When the reaction CBr4(g) → CBr3* + Br* (dissociative adsorption; CBr3 goes to the As atom and Br to the Ga atom) at two bonded surface atoms (bare Ga and bare As) on clean (2×2)-reconstructed GaAs(111)A surface (1.66 nm² simulation cell) is calculated with HSE06-D3(BJ)//r2SCAN+rVV10 (remark: r2SCAN+rVV10 missed its lab check on barriers; its electronic state is in doubt), the transition-state energy relative to the adsorbed state is 0.53 eV, the transition-state energy relative to the separated reactants is -0.27 eV and the overall activation energy, largest rise from any state to a later one is 0.53 eV.